Zr3CN (R3m), neutral C vacancy, 35-atom cell by DFT (r2SCAN) (remark: doubtful: the average over energy may be far from the value at the Fermi level itself, and can even change the other way) → electronic DOS in a window of about ±0.4 eV centered on the Fermi energy 0.563 states/eV per atom
PtCu4Ca2Ge3 (No. 21), Al on the Ge site (4-fold site), on 1 of 9 sublattice sites by BEEF-vdW → ΔE_sub -0.57 eV
AlB2-type yttrium diboride (No. 191), (10-11) surface, 15.9 Å thick film by DFT (r2SCAN) → vacuum work function 3.21 eV
Pb7Se4Te3 (Cm), neutral Te interstitial, 42-atom cell, from the pure elements by MACE-MPA-0 (machine-learned potential) → defect formation energy 1.70 eV
CuNiF6 (No. 148), (11-20) surface, 7.3 Å thick film by DFT (PBEsol) (remark: doubtful) → electronic DOS in a window of about ±0.2 eV centered on the Fermi energy 0.420 states/eV per atom, spin polarization P close to the Fermi level -24.43 %, maximum site-projected spin moment 1.654 μ_B
Al4PAsSb2 (No. 8) by DFT (PBEsol) → hole effective mass m_h* harmonically averaged over directions 0.222 mₑ, G_Hill 34.46 GPa, VRH Young's modulus 87.77 GPa, Voigt-Reuss-Hill Poisson ratio ν_VRH 0.274, empirically estimated Vickers hardness 5.203 GPa
Sc4HfTi3Ir6 (Cm) by PET-MAD-S 1.6 (machine-learned potential) → G_Hill 62.86 GPa, VRH Young's modulus 164.2 GPa, maximum zone-centre phonon frequency ω_max of the modelled cell 303.4 cm^-1, mixing energy relative to Sc2Hf2Ir3 and Sc2Ti2Ir3 in the R-3m structure 7.054 meV per atom, Voigt-Reuss-Hill Poisson ratio ν_VRH 0.306, longitudinal sound speed in the polycrystalline material 4.530 km/s
Tl13Na3K8 (No. 166), neutral Na on the Tl site (next to 4 K, 2 Na and 6 Tl), 24-atom cell, chemical potentials of the pure elements by WC (remark: doubtful: it includes the strain energy of another functional's geometry) → defect formation energy 0.48 eV
AlSc3O6 (No. 12) by HISS → calculated maximum gap around the Fermi energy 5.852 eV, calculated energy separation between the highest filled and lowest empty states 5.852 eV
CdHg5Se2Te4 (Cm), neutral Te-on-Se antisite (next to 4 Hg), 36-atom cell, from the pure elements by hybrid DFT (HSE06) (remark: doubtful: it includes the strain energy of another functional's geometry) → defect formation energy 0.10 eV
Sn3Ge5SeTe7 (No. 1), Ga on the Ge site (site 5 of 5), on 1 of 10 sublattice sites by DFT (r2SCAN) → ΔE_sub -0.29 eV
Ag3MnSe4 (No. 121), (100) surface, 5.8 Å thick film by r2SCAN+rVV10 → vacuum work function 5.45 eV
Sr2Rh (Fm-3m), (110) surface, 10.2 Å film by DFT (r2SCAN) → vacuum work function 2.80 eV
GaNi2O4 (No. 141), Cu on the Ni site, on 1 of 8 sublattice sites by r2SCAN+rVV10 (remark: doubtful) → electronic DOS in a window of about ±0.4 eV centered on the Fermi energy 0.371 states/eV per atom, spin polarization P close to the Fermi level 93.14 %, net magnetic moment of the simulation cell (spin only) 9 μ_B, maximum site-projected spin moment 1.421 μ_B
Mg6Pd2Zn (P-3m1), (11-20) surface, 9.2 Å film by TM (remark: doubtful: it includes the strain energy of another functional's geometry) → E_surf 1.07 J/m²
Ta7Nb5Cr4 (P-43m) by LAK (remark: doubtful: it includes the strain energy of another functional's geometry) → mixing energy relative to Nb3Cr and Ta3Cr in the Fm-3m structure -21.60 meV per atom
Zn2HgCdS3Se (No. 8) by hybrid DFT (HSE06) → calculated VBM–CBM gap 1.79 eV
KRbS (No. 62), (100) surface, 12.2 Å thick film by DFT (r2SCAN) → ionization potential 2.62 eV
Cu3Au-type Ni3Mn, Fe on the Ni site, on 1 of 24 sublattice sites by r2SCAN+rVV10 → electronic DOS in a window of about ±0.4 eV centered on the Fermi energy 0.629 states/eV per atom, spin polarization P close to the Fermi level -26.91 %, net magnetic moment of the simulation cell (spin only) 46.93 μ_B, maximum site-projected spin moment 3.625 μ_B
CuAu5Mn (No. 123), neutral vacant Mn site, 28-site supercell by PBEsol+DMFT → largest screened d-shell local moment in the paramagnetic phase 4.069 μ_B, largest unscreened (instantaneous) d-shell local moment 4.136 μ_B
GaZnNi4Hf2, (10-10) film, approximately 10 Å thick, with Pt on the outermost Ni sites by DFT (r2SCAN) → vacuum work function 4.18 eV
InSc2Y3N6 (No. 25) by DFT (r2SCAN) → heat of formation -1.70 eV per atom
Zn2CdS3 (No. 157), (10-10) surface, 17.5 Å thick film by PET-OMAD-S (machine-learned potential) → E_surf 0.39 J/m²
Cu3VO6 (No. 36) by DFT (PBEsol) → net spin moment 0.20 μB per atom